Formula  Symmetry  Functional  Result
Sc$_5$O$_4$N$_2$  Cmcm, orthorhombic  r2SCAN  mean atomic volume 11 A^3/atom
Y$_9$Hf$_2$N$_{13}$  P4/mmm, tetragonal  r2SCAN  G-modulus 82 GPa; elastic modulus 211 GPa